L12 Pt3Zn, r2SCAN structure / DFT-r2SCAN / product of bulk resistivity and electron mean free path, ρ₀λ, for constant mean free path: 6.69 ×10⁻¹⁶ Ω m²
amorphous InGaZnO_x (In/Ga/Zn molar ratio 5/1/3), In atom (bonded to 6 O at 2.07 to 2.30 Å), defect-free, quenched sample 2 / r2SCAN with semicore states (remark: such values missed their lab check, which had only other elements; a learned potential made the glass) / quadrupole coupling constant C_Q of ¹¹⁵In: -220 MHz
bare Cu(111), inhibitor layer of (dimethylamino)trimethylsilane (bound by SiMe3(NMe2) → SiC5H14N* + ½ H2), 1.48 nm² cell / r2SCAN+rVV10 (remark: this method missed its lab check on layers' densities and losses; the full layer is unfavourable at 200 °C and 100 Pa; the full layer's count is a toss-up; this layer may not form) / differential adsorption reaction energy per molecule, 2 → 2.7 molecules/nm² (negative = exothermic): 0.41 eV / differential adsorption reaction energy per molecule, 2.7 → 3.4 molecules/nm² (negative = exothermic): 1.70 eV
surface step Ir(CH3C(O)CC(CH3)O)(CO)2* → Ir(CO)2* + CH3C(O)CC(CH3)O* on the Ir(111) surface / harmonic transition-state theory on optB88-vdW//rev-vdW-DF2 (remark: the same calculation in rev-vdW-DF2 missed its lab check on barriers) / log10 of the forward rate coefficient in s⁻¹ at 200 °C: 9.6 / log10 of the forward rate coefficient in s⁻¹ at 300 °C: 10.4 / log10 of the forward rate coefficient in s⁻¹ at 400 °C: 10.9 / log10(k_rev/s⁻¹) at 300 °C, per site at unit coverages: 9.6
the gas-phase reaction GaH2(OiPr) → GaH2(OH) + propene / r2SCAN-D4//PBE0-D3(BJ) (remark: not checked against measurements) / enthalpy of activation at 298 K (one step): 235.5 kJ/mol
aqueous cleavage of the Si-O bond of SiF3-OSi(CH3)3 (a cluster model of a silylated oxide or low-k film) by acid hydrolysis with H3O⁺, 3 further explicit waters, etchant at 1 mol/L, associative path / PBE0-D3(BJ)/SMD//B3LYP-D4 (remark: this method missed its lab check; the change with temperature is unreliable) / log10(k_Eyring/s⁻¹) per bond at 80 °C with 1 mol/L etchant: -0.1 / log10(k_Eyring/s⁻¹) per bond at 160 °C with 1 mol/L etchant: 0.1
amorphous InGaZnO_x (In/Ga/Zn molar ratio 1/1/2), Ga atom (bonded to 4 O; to 5 O without the defect; 3.37 Å from the defect) at interstitial H (charge +1; as a hydroxyl; nearest metals Zn at 2.3 Å, Zn at 2.6 Å, Zn at 2.6 Å, In at 2.7 Å and In at 2.8 Å) / DFT-r2SCAN (remark: not checked against measurements; a learned potential made the glass; without the cell's charged background, about 0.2 eV higher per unit of positive charge; with the core hole its sign may differ) / Ga 1s XPS binding energy shift (initial-state approximation) referenced to the mean of all Ga sites in the defect-free film: -0.04 eV / Ga 1s binding energy shift without final-state effects, relative to the same atom in the absence of the defect: 0.08 eV
pair of neutral Ne and Sb atoms in vacuum, lowest electronic state found, spin-unrestricted / scalar-relativistic r2SCAN / spin-squared expectation value ⟨S²⟩ at 1.8 Å: 0.76 / spin-squared expectation value ⟨S²⟩ at 2 Å: 3.75 / spin-squared expectation value ⟨S²⟩ at 2.2 Å: 3.75 / spin-squared expectation value ⟨S²⟩ at 2.4 Å: 3.75 / spin-squared expectation value ⟨S²⟩ at 2.6 Å: 3.75 / spin-squared expectation value ⟨S²⟩ at 2.8 Å: 3.75
pair of neutral Co and Tl atoms in vacuum, lowest electronic state found, relative to the separate atoms / scalar-relativistic MP2 (remark: not checked against measurements; lacks spin-orbit coupling, which matters here; less sure, as one determinant describes the pair poorly; far from CCSD(T), as second order isn't enough) / interaction potential at an internuclear distance of 1.5 Å: 19.27 eV
Mo(321) with adsorbed CH3CHCHCCH / rev-vdW-DF2 / smallest bond length between C of the adsorbate and Mo of the surface: 2.17 Å / smallest bond length between H of the adsorbate and Mo of the surface: 2.03 Å / maximum C-C bond length within the adsorbate: 1.52 Å / length of the C–H bond in the adsorbed state: 1.16 Å
fourth intermediate in the aqueous cleavage of the Si-N bond of Si(NH2)F2-N(SiH3)2 (a cluster model of silicon nitride) by H3PO4, 3 further explicit waters, etchant at 1 mol/L, associative path; at this point: adduct / ωB97M-V/SMD//B3LYP-D4 / Wiberg index of the scissile Si–N bond to the leaving group: 0.47 / IAO-derived charge of the silicon center: 1.87 e / charge of the departing N atom in the intrinsic atomic orbital basis: -1.10 e
tetragonal barium titanate [P4mm, tetragonal], substitutional Co on the Ba site / DD-RSH-CAM (remark: the perfect host is probably unstable at 0 K; the carriers may be the host's own; a charge may not be stable; a further charge may be stable; this method missed its lab check) / max. stable charge state q: 3 e
an O vacancy near the interface of amorphous HfO2 on amorphous InGaZn4O7, 1.8 Å into the amorphous HfO2 from interface 1, at a site bonded to 3 Hf / TASK (remark: one site in one model; shallow levels aren't counted; the defect moves or rebonds away from this site; a lower structure may be missing) / stable charge state across the a-InGaZn4O7 band gap: 2 e
dissociation of gas-phase CoCl2(OH2) on electron capture into neutral Cl and a loose fragment complex of overall formula CoCl(OH2)⁻ / r2SCAN-D4//ωB97X-D3(BJ) (remark: not checked against measurements; a ground state's spin is unsure) / minimum energy thermochemically required for the reaction at 0 K: 3.01 eV
a 5-atom Ta cluster on W(110), unreacted with the surface / RPBE (remark: the same calculation in r2SCAN+rVV10 missed its lab check) / energy of the heaped or upright form less the flat-lying form: 1.52 eV
gas-phase reaction HF + SiCl(OSiH3)3 → HCl + SiF(OSiH3)3, second reactant: a molecular model of a chloride; surface modeled: silica / ωB97M-V//ωB97X-D3(BJ) (remark: not checked against measurements) / H(TS) − H(separated reactants) at 298 K on the singlet (S = 0) surface: 103.2 kJ/mol
amorphous ternary oxide containing indium and gallium in a mole ratio of 1 to 5, Ga atom (bonded to 5 O; 3.88 Å from the defect) at an O vacancy (charge +2; the missing O was bonded to 3 Ga; nearest metals Ga at 2.0 Å, Ga at 2.1 Å, Ga at 2.5 Å, In at 3.0 Å and Ga at 3.3 Å) / HSE06 on r2SCAN geometries (remark: such values missed their lab check; a learned potential made the glass) / ⁷¹Ga quadrupole coupling C_Q (eQV_zz/h): -15.2 MHz
rutile titanium dioxide, substitutional K on the Ti site, with the pure elements as reservoirs / r2SCAN with HSE06 band edges (remark: not converged with the cell's size; not checked against measurements) / defect formation enthalpy with the Fermi energy at midgap: 9.14 eV / q minimizing the formation energy E_f(q) at EF = Eg/2 above the VBM: -3 e
an O vacancy holding one H in amorphous Ga-Zn oxide (Ga:Zn = 2:1), charge +1, with H bonded to Ga at 1.61 Å, and 2.60 Å from the nearest O / DFT-r2SCAN (remark: a learned potential made the glass; this method's wavenumbers just missed their lab check) / frequency of the highest harmonic H mode: 1709 1/cm / net charge on H by Bader partitioning: -0.46 e
Pd5GaP [P4/mmm], r2SCAN structure / r2SCAN + Boltzmann transport with a constant mean free path (remark: not checked against measurements; the lattice has imaginary phonons at 295 K in one or more functionals) / transverse ordinary magnetoresistance Δρ/ρ0 (three-axis mean, B × mean free path = 100 T·nm): 0.84 % / transverse ordinary magnetoresistance Δρ/ρ0 (three-axis mean, B × mean free path = 1000 T·nm): 36 % / three-axis-averaged longitudinal orbital magnetoresistance at Bλ = 100 T·nm: 0.22 % / three-axis-averaged longitudinal orbital magnetoresistance at Bλ = 1000 T·nm: 8.5 %
monoclinic Hf0.5Zr0.5O2 of space group P21/c doped with La (12.5% of cation sites) and Ti (6.25% of cation sites), compensated by vacancies on 3.12% of O sites, stress-free, one quasi-random Hf13Zr13La4Ti2O62 cell / HSE06 on r2SCAN+rVV10 geometries (remark: not checked against measurements) / HOMO offset relative to the polar orthorhombic Pca2_1 phase, with levels aligned at the anions: 0.14 eV / conduction-band offset relative to the polar Pca21 phase (anion-aligned): 0.28 eV
the reaction Ru(cymene)(tmm)* → Ru(cyclo[C(CH(CH3)2)CHCHC(CH2)CHCH])(tmm)* + H* on Ru(0001) precovered with 10.1 H per nm², 1.59 nm² cell, cymene: p-cymene, tmm: trimethylenemethane / r2SCAN+rVV10//rev-vdW-DF2 (remark: the same calculation in rev-vdW-DF2 missed its lab check on clean surfaces' barriers; the search may have missed a lower arrangement of the layer; any barrier to entering the layer is left out) / energy of the activated complex relative to the reactant in the gas phase: -1.48 eV
amorphous InGaZnO_x (In/Ga/Zn molar ratio 3/1/1), In atom (bonded to 5 O; 2.68 Å from the defect) at an O vacancy holding two H (charge +2; as one H on metal and a hydroxyl; the missing O was bonded to 2 In and 2 Zn; nearest metals In at 2.0 Å, Zn at 2.2 Å, In at 2.4 Å, Zn at 2.7 Å and Zn at 3.1 Å) / DFT-r2SCAN (remark: such values missed their lab check, which had only other elements; a learned potential made the glass) / quadrupole coupling constant C_Q of ¹¹⁵In: 240 MHz / η (EFG): 0.82
formation of the CO⁺/PtCl(CO)⁻ ion pair in electron collisions with free PtCl(CO)2 molecules / B2GP-PLYP-D3(BJ)//ωB97X-D3(BJ) (remark: not checked against measurements) / minimum energy thermochemically required for the reaction at 0 K: 11.30 eV
amorphous ternary oxide containing indium and zinc in a mole ratio of 1 to 2, 12 O atoms (those within 4 Å of the defect) at an O vacancy holding one H (charge +1; as H on metal; the missing O was bonded to 1 In and 2 Zn; nearest metals Zn at 1.9 Å, In at 2.0 Å, Zn at 2.0 Å, In at 3.2 Å and Zn at 3.3 Å) / DFT-r2SCAN (remark: not checked against measurements; a learned potential made the glass; without the cell's charged background, about 0.2 eV higher per unit of positive charge) / average initial-state O 1s core-level binding energy shift relative to the same atoms in the defect-free structure: 0.13 eV
H-covered Si(110), reaction SiH2(g) + H* → SiH3* (insertion in a surface bond) at a surface Si atom, 1.25 nm² cell / r2SCAN+rVV10 (remark: not checked against measurements; no saddle was found; the barrier from the intact adsorbed state is unknown) / reaction barrier referenced to the starting point of the path: 0.00 eV
thermal ALD of CoAl on Al/Co-terminated CoAl(110) from Co(iPr-amd)2, then AlI3, then H2, doses: 10 Pa for 2 s then 100 Pa for 10 s then 100 Pa for 10 s, with 5 s purges, iPr-amd: N,N'-diisopropylacetamidinate / a mean-field microkinetic model on r2SCAN+rVV10//rev-vdW-DF2 (worse than guessing on published processes) (remark: this model missed its lab check; the precursor already loosens a ligand as it lands; the model has no sink for the precursor's carbon, so any that stays limits growth; the precursor may be bound too weakly, as this method favours another spin; the slab's lower magnetic state isn't used; no growth of CoAl, with solid AlN favoured; that may be false, as this functional puts deposition too far uphill) / net growth per cycle of aluminum at a deposition temperature of 100 °C: 0.00 atoms/nm² / net growth per cycle of cobalt at a deposition temperature of 100 °C: 0.00 atoms/nm²
polar orthorhombic (Pca21) HfO2, (011) film at -3% biaxial strain, uniform polarization reversal with the polar and spacer layers swapping roles / r2SCAN+rVV10 (remark: not checked against measurements) / energy barrier to polarisation reversal, ΔEb: 66.0 meV per formula unit / c-axis spontaneous polarization, half the polarization change on switching: 59.9 μC cm⁻² / spontaneous polarization Ps perpendicular to the film plane: 43.6 μC cm⁻²
w-CoO(0001) with a bridging OH density of 5.7 × 10¹⁴ cm⁻² (Co native oxide model), reaction MoCl5 → MoCl5* (between the inhibitors) at a full inhibitor layer of acetic acid (bound by AcOH + OH* → C2H3O2* + H2O; 5.7 per nm²), less one molecule per cell,, 1.40 nm² cell / r2SCAN+rVV10 (remark: not checked against measurements; its electronic state is in doubt; the top may be a constrained point on the way into the layer) / energy of the transition state with respect to the separated reactants: -1.14 eV / barrier height measured from the adsorbed state: 0.34 eV
TaCl5(AsH3)(g) dissociating to TaCl5(g) and AsH3(g) / PBE0-D3(BJ)//ωB97X-D3(BJ) (remark: not checked against measurements) / dissociation energy at 0 K: 0.53 eV
a Si dangling bond (backed by three C) near the interface of nitrided SiO2 on the polar faces of 4H-SiC, 0.7 Å into the 4H-SiC from interface 1, the Si face, (0001), of 4H-SiC against nitrided SiO2, total charge 0, reaction: Si-H → bare Si + H on a nearby anion / HISS + transition-state theory with a kT/h prefactor (remark: one path at one site in one model; the same calculation in HSE06 missed its lab check) / lg(kf/s⁻¹), ZPE-corrected, at 125 °C: -37.4 / lg(kf/s⁻¹), ZPE-corrected, at 400 °C: -16.6 / log10 kr (s⁻¹, ZPE-corrected, T = 125 °C): 10.5 / log10 kr (s⁻¹, ZPE-corrected, T = 400 °C): 11.7
low (α) cristobalite SiO2(101) with 4.9 nm⁻² single silanols, after F substitution of 3.7 nm⁻² OH, 1.63 nm² cell / r2SCAN+rVV10 / mean Bader charge of added F bonded to 1 Si: -0.86 e / average F-Si distance for added F with 1 bonded Si neighbors: 1.571 Å